formula  space group  case  theory  remark  result
slab model of the orthorhombic Pca21 Hf0.5Zr0.5O2 (010) surface (free-standing, 4 cation layers)  -  polar axis along c, alternating Hf and Zr planes, 2 H2O adsorbed per 27 Å² surface cell on each side  HSE06 on r2SCAN+rVV10 geometries  not checked against measurements; sensitive to the arrangement of H  magnitude of the vacuum-level offset between the two faces 0.00 eV; ionization energy shift with respect to the bare film (referenced to the bulk band edge, average of both faces) -0.68 eV
amorphous gallium zinc oxide with an atomic Ga:Zn ratio of 5:1  -  Ga atom (with a share of the trapped electrons; neighbours O at 1.92, 1.97 and 1.98 Å; nearest metal Ga at 2.54 Å; 2.86 Å from the defect) at interstitial H (charge -1; as a hydroxyl; nearest metals Zn at 2.4 Å, Ga at 2.4 Å, Ga at 2.9 Å, Ga at 3.1 Å and Ga at 3.6 Å)  HSE06 on r2SCAN geometries  such values missed their lab check; a learned potential made the glass; metals trap two of the electrons, and in HSE06 such forms are almost never as stable as charge +1; includes a lasting rearrangement of the glass  ⁷¹Ga QCC (C_Q) -28.7 MHz; quadrupolar asymmetry parameter η_Q 0.69
elementary step TaI2(ads) + H(ads) → TaI(ads) + HI(ads) on the Al-terminated (110) surface of Al3Ta  -  -  harmonic transition-state theory on optB88-vdW//rev-vdW-DF2  the same calculation in rev-vdW-DF2 missed its lab check on barriers; no saddle, and the path may rise further  log10 of the forward rate constant in site⁻¹ s⁻¹ at 200 °C and unit coverages -8.2; log10 of the forward rate constant in site⁻¹ s⁻¹ at 300 °C and unit coverages -4.5; log10 of the forward rate constant in site⁻¹ s⁻¹ at 400 °C and unit coverages -1.8; log10 of the site-normalized backward rate constant in s⁻¹ at unit coverages, 300 °C 11.7
N_O in amorphous In-Ga-Zn-O (In:Ga:Zn = 10:1:1)  -  oxygen site, nearest neighbors in the defect-free cell: Zn 1.97 Å, In 2.13 Å, Ga 2.15 Å, In 2.21 Å  HISS  a learned potential made the glass; not checked against measurements, and a related check on crystals missed; one site in one model  (+/-) defect level below the bottom of the conduction band 0.69 eV; (+/-) defect level above the top of the valence band 2.31 eV
beta-N4Si3  P63/m  Si interstitial (Si_i), q = -2  DFT-r2SCAN  such values missed their lab check  initial-state chemical shift of the nitrogen 1s binding energy for one atom 4.2 Å from the centre of the defect, referenced to the perfect lattice -1.23 eV
clean Rh(111) surface  -  Si atom (bonded to 4 C) of intact adsorbed SiMe4, surface coverage 1.01 nm⁻²  r2SCAN ΔSCF on r2SCAN+rVV10 geometries  not checked against measurements  initial-state part of the Si 2p3/2 shift (relative to Si bonded to 4 C in gaseous SiMe4, after adding the adsorbate-free surface's work function) 1.01 eV
anatase TiO2 with 4 interstitial H and 1 Ti vacancy in 16 formula units  -  lowest arrangement found, stress-free, space group P-4, the ideal anatase cell's axes a ≤ b  DFT (LDA)  the same calculation in r2SCAN+rVV10 missed its lab check  soft phonon frequency for polarization along a 231 cm^-1; frequency of the soft mode polarized along b 231 cm^-1; soft-mode frequency (E ∥ c) 256 cm^-1; a-axis soft-mode contribution normalized to the a-axis ionic dielectric constant 0.22; Δε_soft/ε_ion along b 0.22; ratio of the soft-mode dielectric strength to the ionic permittivity along c 0.12
decomposition of surface-bound SiCl3CH3 to surface-bound SiCl2CH3 and chlorine adatom on Ru(0001)  -  -  optB88-vdW//rev-vdW-DF2  the same calculation in rev-vdW-DF2 missed its lab check  transition-state energy relative to the adsorbed reactant 0.45 eV; transition-state energy relative to the gas-phase reactant -0.27 eV
benzene adsorbed on Si(100)-(2×1), with one OH and one H on each dimer, and every OH on the same side of the row  -  coverage 0.85 per nm², intact  rev-vdW-DF2//r2SCAN+rVV10  not checked against measurements  ΔE_ads (negative means binding) -0.37 eV
Ti(C2H5)Cl3* dissociation to TiCl3* + C2H5* on Al3Ti(110)-Al  -  -  harmonic transition-state theory on r2SCAN+rVV10//rev-vdW-DF2  the same calculation in rev-vdW-DF2 missed its lab check on barriers  log10(k_f/s⁻¹) at 200 °C 8.0; log10(k_f/s⁻¹) at 300 °C 9.0; log10(k_f/s⁻¹) at 400 °C 9.8
low-density a-InGaZnO4 (ρ = 5.53 g/cm³)  -  In atom (bonded to 5 O; 2.90 Å from the defect) at interstitial H (charge -1; as a hydroxyl; nearest metals Ga at 2.3 Å, Zn at 2.4 Å, Zn at 2.7 Å, Ga at 2.8 Å and In at 2.9 Å)  LAK on r2SCAN geometries  such values missed their lab check, which had only other elements; a learned potential made the glass; metals trap two of the electrons, and in HSE06 such forms are almost never as stable as charge +1  QCC C_Q for In-115 -60 MHz
C2H6* → 2 CH3* on the Si-terminated IrSi(011) surface (b < a < c)  -  -  rev-vdW-DF2  not checked against measurements  energy of reaction with all species adsorbed separately -0.95 eV
bare Ir(111)  -  C atom (bonded to 2 H and C, and to Ir of the surface) of intact adsorbed AlEt3, coverage 0.98 per nm²  r2SCAN on r2SCAN+rVV10 geometries  partly dissociated, with a bond stretched by over 18%  atoms-in-molecules (AIM) charge on C in the ground state -0.27 e; net Bader charge of the core-ionized carbon atom, core-hole charge included -1.12 e; ΔN_Bader of the adsorbate (core-hole state minus ground state, overestimates charge transfer) 0.72
OH-covered Cu2O(100) (5.6 bridging OH per nm²), a model for native Cu oxide  -  HfCl4 adsorbed on a full inhibitor layer of bis(dimethylamino)dimethylsilane (bound by SiMe2(NMe2)2 + H* → SiC4H12N* + C2H7N; 1.4 per nm²), 1.43 nm² supercell, gas pressure 10 Pa  transition-state theory on optB88-vdW//r2SCAN+rVV10  not checked against measurements; with estimated vibrations  log10(equilibrium coverage) of the molecularly adsorbed species at 250 °C, as a fraction of sites and with reactions neglected -0.1
layered hexagonal ZnO alloyed with Sr (33.3% of the cation sublattice), flat layers imposed  -  unstressed, disorder represented by a single Zn32Sr16O48 quasirandom cell  r2SCAN+rVV10  -  mean net Bader charge of Zn 1.25 e; mean net Bader charge of Sr 1.54 e; mean net Bader charge of O -1.35 e
an N vacancy near the interface of Si3N4 on Si(001)  -  2.4 Å into the amorphous Si3N4 from interface 1, at a site bonded to 3 Si  HISS  one site in one model; one charge is only metastable; includes a wider rearrangement of the stack; not converged with the cell's size; the same calculation in HSE06 missed its lab check  ε(+1/0) − E_VBM, Si 1.77 eV
the reaction H2* + Br* → HBr* + H* on Mo(110) precovered with 3.6 Br per nm²  -  1.12 nm² cell  optB88-vdW//rev-vdW-DF2  the same calculation in rev-vdW-DF2 missed its lab check on clean surfaces' barriers; no saddle was found on the path  activation energy along the proposed path, from separately adsorbed reactants 1.87 eV; height of the proposed path's energy maximum above the individually adsorbed products 0.50 eV
single O atom inserted into amorphous MoN  -  energetically most favourable site in one cell, with molybdenum neighbours 2.07, 2.07, 2.15 and 2.22 Å away, ZPVE omitted  DFT-r2SCAN  not checked against measurements; a learned potential made the glass  lowest site solution energy per atom referenced to gaseous O2 in its triplet state -2.91 eV
a-HfO2 (6.7 OH/nm²)  -  reaction O-H* + Ti(NMe2)4 → O-Ti(NMe2)3* + HNMe2 (Ti(NMe2)4 = tetrakis(dimethylamido)titanium), 1.19 nm² supercell, gas pressure 10 Pa  transition-state theory on r2SCAN+rVV10  this method missed its lab check on sticking probabilities; one patch of a glass that a learned potential made; other bonds change too  log10(k_rev/s⁻¹) at 250 °C 6.9; log10 of the reaction probability at 250 °C 0.0
N_O in a-In2O3  -  O site, originally CN = 3 with r(O–In) = 2.07, 2.08, 2.14 Å  HSE06 (relaxed in HSE06)  a learned potential made the glass; not checked against measurements, and a related check on crystals missed; one site in one model  effective correlation energy U 0.49 eV
gas-phase dissociation GeEtCl2⁻ → GeEtCl⁻ + Cl  -  -  ωB97M-V//ωB97X-D3(BJ)  not checked against measurements  dissociation energy at 0 K 4.50 eV
amorphous In-Ga-Zn oxide (In:Ga:Zn = 4:1:1)  -  O atom (bonded to 3 In and 1 Zn; 2.60 Å from the defect) at an O vacancy holding two H (charge +2; as one H on metal and a hydroxyl; the missing O was bonded to 3 In and 1 Zn; nearest metals Zn at 1.9 Å, In at 2.1 Å, In at 2.2 Å, In at 2.4 Å and In at 3.6 Å)  LAK on r2SCAN geometries  such values missed their lab check; a learned potential made the glass  ¹⁷O C_Q 4.15 MHz
alpha-quartz O2Si  P3221  O–Ge defect pair (O_i–Ge_Si), charge -1, spin 1/2, about C1 symmetry, nucleus: Ge with 5 O at 1.76 to 1.91 Å, part of the defect, 1.91 Å from the atom with the most spin  DFT-HSE06  the isotropic part lacks core polarization  isotropic ⁷³Ge hyperfine constant 39.8 MHz; ⁷³Ge anisotropic hf coupling A_aniso (A∥ = A_iso + 2A_aniso) 1.21 MHz
(Ge, Ti)-codoped t-ZrO2 (P42/nmc) with dopants on 3.12% and 3.12% of cation sites, respectively  -  unstressed, disorder represented by a single Zr30GeTiO64 quasirandom cell  DFT-r2SCAN  not checked against measurements  smallest pseudocubic lattice constant 5.082 Å; intermediate pseudocubic lattice constant 5.083 Å; largest pseudocubic lattice parameter 5.236 Å